DFT results

crystal & case & theory & remark & result \\
\hline
gaseous Hf(MeCp)2 & name: bis(methylcyclopentadienyl)hafnium & PBE0-D3(BJ)//ωB97X-D3(BJ) & not checked against measurements; a ground state's spin is unsure; more diffuse functions might bind the anion more & adiabatic electron affinity 0.30 eV \\
p(2×2)-O/Ir(111) (0.25 ML, fcc hollow) & surface Ir atom (bonded to 9 Ir, and to C of the adsorbate; 1.1 Å below the adsorbate-free surface's top heavy atom; one of 2 alike) beside reacted InMe3 (split into CH3In (on Ir) and 2 × CH3 (on Ir)), surface concentration Γ = 0.98 nm⁻² & r2SCAN ΔSCF on r2SCAN+rVV10 geometries & its lab check passed, but had no case like this; other products may be lower & core-level Ir 4f7/2 binding energy (from the Fermi level, calibrated to one measured line) 60.37 eV; core-level Ir 4f7/2 binding-energy shift (relative to the substrate's own line) -0.44 eV; initial-state part of the Ir 4f7/2 shift (relative to the substrate's own line) -0.56 eV; final-state (screening) part of the Ir 4f7/2 shift (relative to the substrate's own line) 0.12 eV \\